Crystal	Symmetry	Case	Method	Remark	Result	expt.
palladosilicide (Pd<sub>2</sub>Si)	-	-	GGA-PBEsol	-	D<sub>calc</sub> 9.61 g/cm³; signed distance to the hull of all other phases (positive above) -119 meV atom⁻¹; density of states at the Fermi level 0.20 per eV per atom	density 9.46 g/cm³ (hexagonal, large cell)
SiClF3	R3m	(11-20) surface	r2SCAN+rVV10	-	surface formation energy 0.08 J m-2	-
Ba3AlO4	I4/mcm	-	r²SCAN	the magnetic order is undecided	magnetization M 0.10 μ_B/atom	-
cubic PtFe<sub>3</sub>(321) surface	Pm-3n, no. 223	-	r²SCAN	-	surface formation energy 2.28 J m-2	-
tetragonal InNi<sub>2</sub>U<sub>2</sub>	P4/mbm, no. 127	-	r²SCAN	-	charge-current spin polarization P<sub>j</sub> (majority spin positive) 0.00 %; minimum plasma frequency over all directions 1.54 eV; largest plasma energy ħω_p along any direction 1.89 eV; electron mean free path–resistivity product λρ_0 28.4 10⁻¹⁶ Ω m²; resistivity times electron mean free path along the axis where the product is smallest 23.1 10⁻¹⁶ Ω m²; ρλ figure of merit along the least favorable axis 32.1 10⁻¹⁶ Ω m²	-
rhombohedral TiZr<sub>6</sub>N<sub>6</sub>H<sub>2</sub>	R-3m, no. 166	-	isotropic Eliashberg theory in r2SCAN	-	isotropic Eliashberg T<sub>c</sub> 0.0 K	-
orthorhombic ordered CdSb<sub>0.5</sub>As<sub>0.5</sub>	P2<sub>1</sub>2<sub>1</sub>2<sub>1</sub>, no. 19	temperature: 300	r2SCAN+rVV10	-	κ<sub>L</sub>,c(300 K) from DFT (r2SCAN) + phonon BTE 1.10 W m⁻¹ K⁻¹	-
Rh3Sn2Ge	P-6	(0001) surface	r²SCAN	-	surface formation energy 1.25 J m-2	-
orthorhombic ordered Ge<sub>0.5</sub>Si<sub>0.5</sub>C	Pmc2<sub>1</sub>, no. 26	-	r²SCAN	-	bulk modulus B 209 GPa	-
rhombohedral Ta<sub>4</sub>C<sub>3</sub>S<sub>2</sub>	R3m, no. 160	-	r²SCAN	-	calculated electronic band gap 0.00 eV	-
Mg3Sb2	Ia-3	-	HSE	-	calculated E<sub>g</sub> (direct) 1.78 eV	-
monoclinic Pt<sub>6</sub>AsS<sub>11</sub>	P2/m, no. 10	-	Boltzmann equation in r2SCAN	without scattering by electrons	r2SCAN anisotropy ratio (max/min) of the lattice thermal conductivity κ<sub>L</sub> at 300 K 162.4; minimum over directions of the r2SCAN lattice thermal conductivity (LTC) at 300 K 0.53 W m⁻¹ K⁻¹; average lattice thermal conductivity at 300 K from the Boltzmann transport equation with r2SCAN 43.91 W m⁻¹ K⁻¹	-
Hf2GeN4	Fd-3m	(111) surface	r²SCAN	-	vacuum work function 3.26 eV	-
monoclinic ordered SnTe<sub>0.5</sub>Se<sub>0.5</sub>	P2<sub>1</sub>/m, no. 11	temperature: 900, bands: hse06, carriers: electrons, doping: 19	phonons at Γ and the response to a field (r2SCAN+rVV10)	-	static dielectric constant used in AMSET 34.1; effective polar optical phonon energy 19 meV	-
La3BiThO4Te	P4mm	temperature: 300	r²SCAN	-	κ<sub>L</sub>,c(300 K) from DFT (r2SCAN) + phonon BTE 2.44 W m⁻¹ K⁻¹	-
tetragonal VCs<sub>4</sub>Se<sub>4</sub>(111) surface	I4<sub>1</sub>/acd, no. 142	-	r²SCAN	perhaps lowered by a distortion	surface formation energy 0.21 J m-2	-
orthorhombic AlIn<sub>2</sub>N<sub>3</sub>	Cmc2<sub>1</sub>, no. 36	-	r2SCANh	-	formation energy -0.61 eV per atom	-
TmTa₅B₁₂	R3̄m, rhombohedral	-	r²SCAN	-	D<sub>calc</sub> 11.83 g/cm³; density of states at the Fermi level 0.246 per eV per atom	-
ZnGa4Se5	P3m1	-	HSE06+D3	-	formation energy -0.64 eV per atom	-
hexagonal Gd<sub>2</sub>O<sub>3</sub>	P-3m1, no. 164	-	Boltzmann equation in r2SCAN	without scattering by spins	anisotropy factor κ<sub>lat</sub>(max)/κ<sub>lat</sub>(min) at T = 300 K from the BTE with the r2SCAN meta-GGA 1.05; worst-direction phonon thermal conductivity k<sub>ph</sub> at 300 K (Boltzmann transport, r2SCAN) 4.82 W m⁻¹ K⁻¹; Tr(κ<sub>L</sub>)/3 (r2SCAN, T = 300 K) 5 W m⁻¹ K⁻¹	Gd2O3 (Ia-3): thermal conductivity 0.1 W/(cm K)
cubic Bi<sub>2</sub>O<sub>3</sub>	Fd-3m, no. 227	-	r²SCAN	-	formation energy -1.25 eV per atom	Bi2O3 (P21/c): formation enthalpy -137.1 kcal/mol (291 K)
monoclinic Ti<sub>2</sub>Zr	C2/m, no. 12	temperature: 300	PET-MAD, anharmonic (SCPH), on a structure that the potential relaxed and DFT didn't	-	lowest static phonon frequency in the supercell at 300 K (SCPH, machine-learned potential) 19 cm^-1; static-limit frequency of the lowest-lying mode that doubles the unit cell, from SCPH at 300 K with a machine-learned force field 19 cm^-1; SCPH anharmonicity parameter σ at T = 300 K with quantum nuclear motion, using a machine-learning interatomic potential 0.24; vibrational free energy F<sub>vib</sub> at T = 300 K (SCPH, ML potential) -29.9 meV atom⁻¹; minimum T with no imaginary phonon modes (SCPH + MLIP) 60 K; anharmonicity measure σ^A at 300 K without zero-point motion (SCPH, machine-learned potential) 0.24	-
Pd5Au2O8	C2/m	-	r²SCAN	-	volume 13.3 A^3/atom	-
orthorhombic Mg<sub>3</sub>K<sub>2</sub>Te<sub>4</sub>	C222, no. 21	-	r²SCAN	-	electronic dielectric permittivity ε<sub>el</sub> (r2SCAN meta-GGA) 4.60	-
monoclinic Fe<sub>5</sub>B<sub>2</sub>N<sub>2</sub>F<sub>10</sub>	P2<sub>1</sub>, no. 4	-	r2SCAN+U	-	formation energy -2.24 eV per atom	-
tetragonal Pd<sub>4</sub>Rh<sub>4</sub>Ge	I4/mmm, no. 139	-	r²SCAN	-	electron mean free path–resistivity product λρ_0 8.2 10⁻¹⁶ Ω m²; resistivity times electron mean free path along the axis where the product is smallest 6.6 10⁻¹⁶ Ω m²; ρλ figure of merit along the least favorable axis 9.4 10⁻¹⁶ Ω m²; charge-current spin polarization P<sub>j</sub> (majority spin positive) 0.00 %	-
tetragonal InS<sub>4</sub>	I-4, no. 82	-	HSE	-	volume 39.2 A^3/atom	-
hexagonal AgBaP	P6<sub>3</sub>/mmc, no. 194	-	r2SCAN+rVV10	-	lattice thermal conductivity along the a axis at 300 K from the Boltzmann transport equation with r2SCAN 4.26 W m⁻¹ K⁻¹; b-axis κ<sub>l</sub> at T = 300 K obtained by solving the BTE with the r²SCAN functional 4.26 W m⁻¹ K⁻¹; κ<sub>L</sub>,c(300 K) from DFT (r2SCAN) + phonon BTE 4.36 W m⁻¹ K⁻¹; mean free path above which phonons carry half of the heat at 300 K (Boltzmann transport, r²SCAN) 22.4 nm; mean κ<sub>lat</sub> at 300 K with no phonon–isotope scattering (r2SCAN phonon BTE) 4.34 W m⁻¹ K⁻¹; four-phonon scattering fraction for heat-carrying modes at 300 K from the Boltzmann transport equation with r2SCAN 13.0 %	-
Hg2Ge2AsP3	C2	(201) surface	r²SCAN	-	E<sub>vac</sub> − E<sub>VBM</sub> 5.10 eV	-
tetragonal Mg<sub>2</sub>C	P4<sub>2</sub>/mnm, no. 136	-	r²SCAN	-	D<sub>calc</sub> 2.24 g/cm³; signed distance to the hull of all other phases (positive above) 175 meV atom⁻¹; crystal binding energy relative to isolated atoms 3.50 eV per atom; density of states at the Fermi level 0.10 per eV per atom	Mg2C (cubic, Fm-3m): density 2.503 g/cm³
tetragonal V<sub>3</sub>NbO<sub>10</sub>	P4/n, no. 85	-	r2SCAN+U	-	magnetization M 0.00 μ_B/atom	-
rhombohedral Sc<sub>3</sub>H<sub>2</sub>S<sub>2</sub>	R-3m, no. 166	-	r²SCAN	-	magnetization M 0.00 μ_B/atom	-